First-principles data

crystal, space group, case, theory, remark, highest-frequency Γ mode without LO–TO splitting [cm^-1]
CsKCd2SPo2, Cm, "+3.6% biaxial strain in the (001) plane, other dimensions held", DFT (PBEsol), without LO-TO splitting, 290
Cu1 Hf1 Ir1, "Cmcm, no. 63", biaxially strained by +1.6% in the (010) plane, PET-OMat-S (machine-learned potential), without LO-TO splitting, 221
Au2 S2 Se2 Si1 Zn1, "C2, no. 5", -, DFT (PBEsol), without LO-TO splitting, 453
Cs1 F2, "I4/mmm, no. 139", "+3.6% shear, axes [110] and [001]", HSE06 hybrid DFT, doubtful: the cell may not be fully relaxed; without LO-TO splitting, 305